First-principles data

Ta impurity at the Sigma 11 (113) symmetric tilt boundary about [1$\bar{1}$0] in fcc Rh, A = 0.84 nm² per solute; r²SCAN (remark: only its sign was checked against measurements); Rice-Wang embrittlement energy per solute atom, signed negative for embrittlers and positive for cohesion enhancers, solute at its lowest-energy site on either fracture surface: -0.05 eV; change in ideal work of separation per area, solute in its most stable free-surface site on either side: -0.01 J m-2
dipolar dissociation (DD) channel e⁻ + AsOF → F⁻ + [AsO]⁺ + e⁻ (gas phase); B2GP-PLYP-D3(BJ)//ωB97X-D3(BJ) (remark: not checked against measurements); reaction threshold energy from thermochemistry at 0 K: 9.68 eV